First-principles data

With r2SCAN, we obtain for Zn2LaBiO6 in R-3 (+3.6% shear strain between [11-20] and [1-100]) a total energy per atom referenced to zero strain of 3.353 meV/atom and a tangential stress of 2.076 GPa.
With HSE06, we obtain for EuCu2Al3 in P6/mmm a spin polarization P close to the Fermi level of 2.27 % and a largest local spin magnetic moment μ_spin of 6.901 Bohr magnetons.
With HSE06, we obtain for Li2YbLuF8 in I-4 (remark: 4f levels left out) a calculated minimum vertical band gap of 10.22 eV.
Calculations on Cd6SSe2Te3 in Pm with r2SCAN (remark: doubtful: it includes the strain energy of another functional's geometry) yield a formation energy from the elements of -0.64 eV per atom.
Calculations on LaAg2O4 in I41/a (-1.5% biaxial strain in the (001) plane) with PBEsol yield a volume per atom of 13.2 Å³/atom.
Calculations on Au4Al5 in P-1 with PBEsol yield a density of electronic states g(E) within roughly 0.2 eV on either side of the Fermi level of 0.260 states/eV per atom.
Calculations on MnFe2Si3 in Cmmm with r2SCAN yield a longitudinal wave speed c_L in a polycrystal of 7.675 km s⁻¹, a polycrystalline shear wave velocity of 4.482 km s⁻¹ and an elastic Debye temperature θ_D of 625.9 K.
Calculations on Zr2SOH2Br2 in Pm (+1.2% shear strain between [100] and [010]) with rev-vdW-DF2 yield an onset energy of strong light absorption (abs. coeff. 10/μm) of 2.631 eV, a reflectance at 589 nm of 25.35 %, a refractive index at 589 nm of 3.028, an imaginary part of the refractive index at 589 nm of 0.000, a refractive index at 193 nm of 1.766 and an imaginary part of the refractive index at 193 nm of 1.929.
With PBEsol, we obtain for FeGaO3 in P63/mmc (spins parallel) a volume per atom of 10.5 Å³/atom.
With r2SCAN, we obtain for Hf8NiCo3 in P4/mmm (+2.25% biaxial strain in the (001) plane) a calculated band gap E_g of 0.00 eV.
Calculations on BaPtBiO6 in P-31m with PBEsol (remark: doubtful: the average over energy may be far from the value at the Fermi level itself, and can even change the other way) yield a density of electronic states g(E) within roughly 0.4 eV on either side of the Fermi level of 0.344 states/eV per atom.
With HSE06, we obtain for Pb3CdSeTe3 in Cm (at 2 GPa) a volume per atom of 30.3 Å³/atom.
Calculations on Co2Pt2Ni3 in C2/m (+2.4% uniaxial strain along [010]) with HSE03 yield a volume per atom of 12.9 Å³/atom.
Calculations on BaZn2Bi2 in P-3m1 with LDA yield a density of electronic states g(E) within roughly 0.2 eV on either side of the Fermi level of 0.094 states/eV per atom.
With PBEsol, we obtain for Mn2GeSe4 in I-42m (-2.4% uniaxial strain along [001], other dimensions held) a magnetic moment of 0.00 Bohr magnetons per atom.
With r2SCAN, we obtain for LiTiRhGe in F-43m a volume per atom of 13.7 Å³/atom.
With PET-OMat-S (machine-learned potential), we obtain for Ga7P6Sb in R3m a lowest optical-branch frequency at the BZ center (negative for an imaginary mode) of 34.39 cm-1.
Calculations on Ba4MnCuSi6 in Fmm2 with HSE06 (remark: not the ground state) yield a density of electronic states g(E) within roughly 0.4 eV on either side of the Fermi level of 0.325 states/eV per atom, a spin polarization P close to the Fermi level of -25.26 % and a largest local spin magnetic moment μ_spin of 4.358 Bohr magnetons.
With HSE06+D3(BJ), we obtain for C2H6Cl5TaTe in Cmc21 (at 2 GPa) a calculated band gap E_g of 2.58 eV.
With r2SCAN, we obtain for Pt3Ni4Ge4 in P3m1 (+0.8% uniaxial strain along [0001]) a density of electronic states g(E) within roughly 0.4 eV on either side of the Fermi level of 0.415 states/eV per atom, a total energy per atom referenced to zero strain of 0.255 meV/atom and a σ_uniaxial (tensile > 0) of 0.780 GPa.
With PBEsol, we obtain for PtPdSi in Amm2 (-1.5% uniaxial strain along [100]) a density of electronic states g(E) within roughly 0.2 eV on either side of the Fermi level of 0.204 states/eV per atom, a total energy per atom referenced to zero strain of 0.905 meV/atom and a σ_uniaxial (tensile > 0) of -1.305 GPa.
With HSE06, we obtain for CsRbCdNiF6 in F-43m (spins alternating (001) planes) a largest local spin magnetic moment μ_spin of 1.802 Bohr magnetons.
Calculations on Ca2ScMoO6 in C2/m with MACE-MPA-0 (machine-learned potential) yield a shear modulus (VRH average) of 70.27 GPa, a VRH-averaged elastic modulus E of 182.1 GPa, a VRH Poisson's ratio of 0.295, a longitudinal wave speed c_L in a polycrystal of 7.623 km s⁻¹, a polycrystalline shear wave velocity of 4.108 km s⁻¹ and an elastic Debye temperature θ_D of 586.1 K.
Calculations on HfNb3Si2C6 in P3m1 with PET-MAD-S 1.6 (machine-learned potential) yield a C44 of 79.00 GPa, a VRH Poisson's ratio of 0.290, a longitudinal wave speed c_L in a polycrystal of 7.088 km s⁻¹, a polycrystalline shear wave velocity of 3.855 km s⁻¹ and an elastic Debye temperature θ_D of 542.0 K.
With AM05, we obtain for Cd2HgZn2Te5 in I-4m2 a harmonic average of the effective mass of holes over crystal directions of 0.121 m₀.
Calculations on V2CoIrSi2 in P-4m2 with RPA@r2SCAN yield a formation energy from the elements of -0.49 eV per atom.
Calculations on ZrSnPt2Se8 in P2/m with OFR2 yield a calculated band gap E_g of 0.51 eV.
With r2SCAN, we obtain for Hf6NiBi2 in P-62m a density of electronic states g(E) within roughly 0.2 eV on either side of the Fermi level of 0.561 states/eV per atom.
Calculations on RbLiCuP in P21/m with mBJ yield a calculated band gap E_g of 1.07 eV.
With r2SCAN, we obtain for Cu2Te2Se in C2/m (on the lattice of Ag2Te2Se) a calculated band gap E_g of 0.00 eV.
Calculations on NaZrPO5 in C2/c (+2.4% biaxial strain in the (001) plane) with PBEsol (remark: doubtful) yield an electron effective mass of 1.37 m₀.
With r2SCAN, we obtain for MgCuSn2 in Cmcm a volume per atom of 21.3 Å³/atom.